Simulation summary

compound, space group, system, method, remark, result
Ag1 Co1 Cu4(110) surface, "P4mm, no. 99", 3.7 Å slab, PBEsol, -, specific surface energy 1.68 J/m²
Mg1 Pd2 Y1(110) surface, "P4/mmm, no. 123", 4.8 Å slab, PBEsol, -, DOS within ~0.2 eV of EF 0.609 states/eV per atom
Ag1 Gd2 Zn1, "P4/mmm, no. 123", -, r2SCAN, -, net magnetization 3.76 Bohr magnetons per atom
Ag2 Br2 Cl3 Cs3(100) surface, "I4/mmm, no. 139", 7.7 Å slab, r2SCAN, -, specific surface energy 0.17 J/m²
Co3 Fe2, "R3̄m, no. 166", -, HSE06, -, theoretical band gap 0.00 eV
Cl4 O1 Re1, "I4, no. 79", "P atom occupying an O lattice site, 1 out of 5", rVV10, -, net magnetic moment of the simulation cell (spin only) 4 μ_B; largest single-site spin moment (m_max) 0.369 μ_B
B2 Ir1 N2 Ni1 Y2, "P4̄m2, no. 115", -, r2SCAN, -, a 3.569 Å; c-axis lattice parameter 7.571 Å
Co1 Mn1 Rh1 Zn1(110) surface, "F4̄3m, no. 216", 4.1 Å slab, LDA, doubtful, E_vac − EF 4.58 eV
Mg2 Ra1 S3, "Immm, no. 71", -, r2SCAN, -, atomic volume 23.9 A^3/atom
As4 Be1 Mg1 Pb1 Sn1, "I4̄, no. 82", -, r2SCAN, -, mh* (harmonic average over directions) 0.128 mₑ; arithmetic mean of the Voigt and Reuss shear moduli 30.16 GPa; Young's modulus (Voigt–Reuss–Hill average) 76.88 GPa; single-crystal elastic constant C11 80.53 GPa; single-crystal elastic constant C12 44.77 GPa; single-crystal elastic constant C13 42.63 GPa
In2MnHf2S6, C2/m, -, PBEsol, -, largest single-site spin moment (m_max) 4.023 μ_B
Pd1 Pt1 Rh1 Sn1, "Pmmm, no. 47", "neutral Pt antisite on the Sn site, pure-element reservoirs, 32-atom supercell", r²SCAN+SOC, doubtful: it includes the strain energy of another functional's geometry, formation energy 1.99 eV
F3 Li1 Na2 O3 W1, "R3, no. 146", -, PBEsol, -, arithmetic mean of the Voigt and Reuss shear moduli 25.64 GPa; Young's modulus (Voigt–Reuss–Hill average) 65.78 GPa; single-crystal elastic constant C11 88.79 GPa; single-crystal elastic constant C12 31.76 GPa; single-crystal elastic constant C13 31.80 GPa; single-crystal elastic constant C33 85.89 GPa
Bi1 Cu1 F2 S1, "Cmcm, no. 63", -, r2SCAN, -, electron band mass 0.43 mₑ
Ba1 Mg2 O8 P2(101̄1) surface, "P3̄, no. 147", 4.0 Å slab, PBEsol, -, E_vac − E_CBM 2.21 eV
Ge1 Ni1 Zr1(101̄0) surface, "P6₃mc, no. 186", 10.6 Å slab, r2SCAN, -, average nearest-neighbour interatomic distance 2.485 Å; film thickness t from the outermost nuclear positions 9.396 Å; shortest interatomic contact 2.402 Å